A F_i center in ordered Hf0.5Zr0.5O2 (space group Cmmm, orthorhombic) (atoms exchanged with reservoirs of the pure elements) was studied in DFT-HSE06 (remark: a lower state may be missing; not checked against measurements), where its formation energy with Fermi level in mid gap equals -0.90 eV, its most stable charge with Fermi level in mid gap equals -1 e and its formation energy with Fermi level at valence band top (charge -1) equals 1.76 eV. Within PBEsol on rescaled r²SCAN geometries, a free-standing 1.35 nm thick (100) film of Ir (space group Fm-3m) (7 atomic layers) (remark: this method missed its lab check on elements' work functions) is found to have a work function of 5.71 eV. wurtzite AlN with Zn on 16.7% of the cation sites and Zr on 16.7% of the cation sites (stress-free, one quasi-random Al32Zn8Zr8N48 cell) was studied in DFT-HSE06 (remark: not checked against measurements), where its lattice constant a equals 3.225 Å and its lattice constant c equals 5.056 Å. Within r²SCAN with a full core hole, an O atom (of a hydroxyl; neighbours In at 2.32 Å (which has 6 O), In at 2.34 Å (6 O), In at 2.36 Å (6 O); H at 0.972 Å; 0.97 Å from the defect) at interstitial H (charge +1; as a hydroxyl; nearest metals In at 2.6 Å, In at 2.6 Å, In at 2.7 Å, In at 3.1 Å and In at 3.3 Å) in amorphous indium gallium zinc oxide with an atomic ratio of In:Ga:Zn = 3:1:2 (remark: such values missed their lab check; a learned potential made the glass) is found to have a shift of the onset of the O K-edge absorption (relative to the same atom without the defect) of 2.30 eV and a shift of the centroid of the O K-edge absorption (relative to the same atom without the defect) of 0.81 eV. Within r²SCAN on r²SCAN+rVV10 geometries, a surface Ni atom (bonded to 4 Si, and to Cl of the adsorbate; 0.2 Å above the adsorbate-free surface's top heavy atom) beside intact adsorbed SiMe3Cl on bare NiSi(010), in the setting Pnma, whose b is the shortest axis (coverage 0.89 per nm²) (remark: the thin slab distorts; the surface is metastable, as it has a lower form; at best metastable, as a reacted form is lower) is found to have a Bader charge of Ni (ground state) of -0.36 e and a Bader charge of Ni (with the core hole, counting its charge) of 0.02 e. Within DLPNO-CCSD(T)/CBS//B3LYP-D4 plus ωB97M-V/SMD solvation, aqueous B-O scission with HF2⁻ as the etching species (B(OH)2-OB(OH)2 cluster for B2O3) (associative pathway, 3 additional explicit waters, etchant concentration 1 mol/L) (remark: this method missed its lab check; the change with temperature is unreliable) is found to have a log10 of the Eyring rate per bond in s⁻¹ (80 °C, 1 mol/L of etchant) of 2.7. Co on Si's site in diamond cubic Si (space group Fd-3m) (neutral, 1 unpaired electron) was studied in DFT-PBEsol (remark: rough, as its electronic state depends on the k-points), where its distance from Co to Si (the nearest Si) equals 2.22 Å, its stretching force constant between Co and Si (the nearest Si) equals 8.5 eV/Å², its distance from Co to Si (the 2nd to 4th nearest Si) equals 2.23 Å and its stretching force constant between Co and Si (the 2nd to 4th nearest Si) equals 7.7 eV/Å². The Al-Cl pair (Al on Cu's site and Cl on Cu's site) in Cu (space group Fm-3m) (108-site supercell) was studied in PBEsol on rescaled r²SCAN geometries (remark: the same calculation in r2SCAN missed its lab check on indium's pairs in Cu and Ag), where its binding energy (of the most stable configuration found, positive if they attract) equals 0.013 eV. Within r²SCAN+rVV10//rev-vdW-DF2, the reaction CH2CN* → CH2* + CN* on Ni-terminated δ-Ni2Si(100) (axes b < a < c) (remark: not checked against measurements) is found to have a reaction energy (each species adsorbed separately) of 0.28 eV. The reaction PhCOOH → C7H5O2* + H* (by O-H scission; PhCOOH = benzoic acid) on amorphous HfO2 with 6.7×10¹⁴ OH/cm² (cell footprint 1.19 nm²) was studied in r²SCAN+rVV10 (remark: not checked against measurements; one patch of a glass that a learned potential made; other bonds change too), where its reaction energy (from the separated reactants to the adsorbed products) equals -1.66 eV. MoO2Cl2 adsorbed on a full inhibitor layer of butylphosphonic acid (bound by BuPO3H2 + OH* → PC4H10O3* + H2O; 5.4 per nm²), less one molecule per cell, on amorphous Al2O3 with 7.2×10¹⁴ OH/cm² (1.11 nm² slab cell, gas phase at 10 Pa) was studied in transition-state theory on r²SCAN+rVV10 (remark: not checked against measurements; one patch of a glass that a learned potential made; the reference layer relaxed to a lower form; the slab has a lower form; with estimated vibrations), where its log10 of the equilibrium fractional coverage by the intact molecule, ignoring reactions (400 °C) equals -5.9. Within a collision-limit estimate on ωB97M(2)//PBE0-D3(BJ), the gas-phase reaction [SnI2]2 → 2 SnI2 (remark: not checked against measurements) is found to have a log10 of an upper bound on the high-pressure rate constant in s⁻¹ (200 °C) of 7.1, a log10 of an upper bound on the high-pressure rate constant in s⁻¹ (300 °C) of 9.2 and a log10 of an upper bound on the high-pressure rate constant in s⁻¹ (400 °C) of 10.8. An O atom (neighbours Ga at 1.88 Å (which has 4 O), In at 2.12 Å (5 O), In at 2.18 Å (5 O); 2.89 Å from the defect) at an O vacancy (charge +2; the missing O was bonded to 3 In; nearest metals In at 2.3 Å, In at 2.4 Å, In at 3.0 Å, Ga at 3.5 Å and In at 3.6 Å) in a-InGaZnO4 (low density, 5.53 g/cc) was studied in r²SCAN with half a core hole (remark: such values missed their lab check; a learned potential made the glass; includes a lasting rearrangement of the glass), where its shift of the onset of the O K-edge absorption (relative to the same atom without the defect) equals -0.68 eV and its shift of the centroid of the O K-edge absorption (relative to the same atom without the defect) equals -0.09 eV. P42/nmc tetragonal HfO2, Y on 6.25% of cation sites, compensating O vacancies on 1.56% of O sites (in-plane cell vectors of the polar phase's (001) plane scaled by -1% biaxial strain, own orientation of lowest energy, one special quasi-random Hf30Y2O63 cell) was studied in r²SCAN+rVV10, where its volume per cation site equals 32.92 Å³ and its mean in-plane stress (positive if tensile) equals -2.8 GPa. a vacancy on the Al sublattice at the Lu-terminated (100) facet of Al2Lu (C15) (unreconstructed surface, lowest-energy termination) was studied in DFT-r2SCAN (remark: not checked against measurements; its lowest form is Lu vacancy plus Lu on Al's site; uses lower magnetic states in which it wasn't relaxed; this ideal face wouldn't be stable in equilibrium), where its Vineyard attempt frequency (along the faster of two perpendicular surface axes) equals 21 THz and its magnitude of the saddle's imaginary frequency (along the faster of two perpendicular surface axes) equals 3.7 THz. An O atom (bonded to 3 In and 1 Zn; 3.53 Å from the defect) at an O vacancy holding two H (charge 0; as two H on metals; the missing O was bonded to 4 In and 1 Zn; nearest metals Zn at 1.7 Å, In at 2.4 Å, In at 2.6 Å, In at 2.7 Å and In at 2.7 Å) in amorphous InZnO_x (In/Zn = 5/1) was studied in DFT-r2SCAN (remark: such values missed their lab check; a learned potential made the glass), where its quadrupole coupling C_Q of ¹⁷O equals -1.58 MHz and its field-gradient asymmetry η equals 0.76.